{"formula": "Ti3WC2N2", "sg": "R-3m", "xc": "r²SCAN", "density [g/cm³]": 7.958, "mean distance to the nearest neighbour [Å]": 2.136, "lattice constant a [Å]": 3.033, "lattice constant c [Å]": 29.81, "mean distance from the W site to its 6 nearest neighbours [Å]": 2.169}